Simulation summary

HSE12s predicts that a (010)-oriented film of Cu5Rh (~7 Å thick, outermost Cu replaced by Ni) has a magnetization M of 0.51 μ_B/atom.
MS-B86bl gives a (100)-oriented surface of AlMnSi (space group P4/nmm) (film thickness 9.5 Å) a magnetization M of 0.72 μ_B/atom.